First-principles data

Task: estimate the RPBE on r2SCAN geometries result for Pd migration by the vacancy mechanism in ZrSi2 (space group Cmcm) (on Zr's site, paired with a vacancy of Zr, axes c < a < b) (remark: not checked against measurements; activation energies built on it missed their lab check).
Answer: E_m along [100] 3.29 eV, upper bound on the migration barrier within the (010) plane 3.56 eV and highest transition-state energy among the impurity hops, referenced to the ground-state impurity–vacancy complex 3.29 eV